Formula; Case; Functional; Remark; E_ads before reaction (negative = bound) [eV]
otherwise H-terminated Si(001)-(2×1); "reaction GeH2(g) → GeH2* (addition to dangling bonds; the Ge atom bridges the two sites) at the two atoms of one dimer (bare Si and bare Si), 2.36 nm² cell"; rev-vdW-DF2//r²SCAN+rVV10; "not checked against measurements; one of the step's bonds has already formed"; -1.63